formula; case; theory; remark; dissociation energy at 0 K [eV]
gas-phase dissociation InMeI⁻ → InI⁻ + CH3; -; ωB97M-V//ωB97X-D3(BJ); not checked against measurements; 2.27
gas-phase reaction RuO2H2⁻ → RuO2H⁻ + H; -; ωB97M-V//ωB97X-D3(BJ); not checked against measurements; 2.14
gas-phase dissociation MgCp(NCO)⁻ → Mg(NCO) + Cp⁻; -; ωB97M-V//ωB97X-D3(BJ); not checked against measurements; 2.16
the gas-phase dissociation CHF2CH2⁺ (rearranged) → CHF2⁺ + CH2; parent molecule: 2,2-difluoroethyl radical; ωB97M-V//ωB97X-D3(BJ); not checked against measurements; 5.56
gas-phase dissociation CH2OMe⁻ (rearranged) → OCH3 + CH2⁻; parent molecule: methoxymethyl radical; ωB97M-V//ωB97X-D3(BJ); not checked against measurements; 5.27
the gas-phase dissociation BBr3(PMe3)⁻ (in loosely held pieces) → BBr3⁻ + PMe3; -; ωB97M-V//ωB97X-D3(BJ); not checked against measurements; 1.10
the gas-phase dissociation GeH2Cl⁺ → GeH2 + Cl⁺; -; ωB97M-V//ωB97X-D3(BJ); not checked against measurements; 8.02
the gas-phase dissociation SnH2Et⁻ → SnHEt + H⁻; -; ωB97M-V//ωB97X-D3(BJ); not checked against measurements; 3.01
WFCl2⁺ → WFCl⁺ + Cl (gas phase); -; ωB97M-V//ωB97X-D3(BJ); "not checked against measurements; a ground state's spin is unsure"; 4.21
fragmentation pathway [CHF2CF2CH2F]⁺ → CHF2CF2CHF + [H]⁺ (gas phase); parent molecule: 1,1,2,2,3-pentafluoropropane; ωB97M-V//ωB97X-D3(BJ); not checked against measurements; 6.52
gas-phase dissociation SnMe3(NSi2H6)⁻ → SnMe2(NSi2H6) + CH3⁻; -; ωB97M-V//ωB97X-D3(BJ); "not checked against measurements; the ion is at best metastable"; 2.90
dissociation of gaseous Ir(PF3)4⁻ into Ir(PF3)3 and PF3⁻; -; ωB97M-V//ωB97X-D3(BJ); not checked against measurements; 6.11